DFT results

monoclinic MgCd₂STe₂ [Cm, #8]; PBEsol; compression modulus 45 GPa
rhombohedral La₆ZrO₁₂ [R3̄, #148], neutral interstitial copper (Cuᵢ), 38-atom simulation cell, with respect to the elemental phases; r2SCAN; E_form -2.77 eV
HfIn2 [Cmmm], (010) surface, 6.7 Å film; rMS-RPBEl (remark: doubtful: it includes the strain energy of another functional's geometry); surface energy 1.19 J/m²
Ag₂MoBr₆, neutral molybdenum antisite on the silver site (Mo(Ag)) in a sheet, 36-atom supercell; HSE03; total spin moment per cell 13 Bohr magnetons; highest spin moment of any atom 2.467 Bohr magnetons
CaLa2Ni2 [Cmmm], (100) surface, 6.2 Å film; HSE06 (remark: doubtful: it includes the strain energy of another functional's geometry); surface energy 0.81 J/m²
hexagonal BaAu₅ [P6/mmm, #191], (101̄0) facet, thickness t = 12.0 Å; PBEsol; surface energy 1.08 J/m²
tetragonal ScTiO [P4/nmm, #129], (110) facet, thickness t = 8.9 Å; LDA; near-Fermi-level density of states (DOS, window half-width ≈ 0.2 eV) 0.893 states/eV per atom
cubic La₆Pd₁₃Zn₄ [Im3̄m, #229], platinum dopant on a palladium site (Pt(Pd)) (6-fold site), site fraction 1/26; r2SCAN; substitution energy E_sub -1.04 eV
Sc2PAs [R-3m], Sb substituting for P, 1 in 13; LDA (remark: doubtful: it includes the strain energy of another functional's geometry); substitution energy E_sub 1.55 eV
orthorhombic SrMgPd [Pnma, #62], (100) facet, thickness t = 7.5 Å; PET-MAD-S 1.6 (machine-learned potential); surface energy 0.89 J/m²
monoclinic Ga₅AlP₄As₂ [Cm, #8], (010) facet, thickness t = 11.7 Å; PBEsol; electron affinity 4.31 eV
NbGe, (001)-cut slab, approx. thickness 10 Å, Mn instead of the outermost Nb; PBEsol; near-Fermi-level density of states (DOS, window half-width ≈ 0.2 eV) 0.659 states/eV per atom; spin polarization near EF 4.94 %; highest spin moment of any atom 3.258 Bohr magnetons
cubic VIn₄ [Im3̄m, #229]; PBEsol; net magnetization 0.18 Bohr magnetons per atom
InNbO4 [I41/a]; HSE06; calculated band-gap energy 3.89 eV
hexagonal Mg₃Y₃CuZnAl [P6̄, #174]; optB86b-vdW; near-Fermi-level density of states (DOS, window half-width ≈ 0.4 eV) 0.787 states/eV per atom
tetragonal RhPd₄Ni₄ [I4/mmm, #139], (100) facet, thickness t = 7.9 Å; r2SCAN; WF 4.52 eV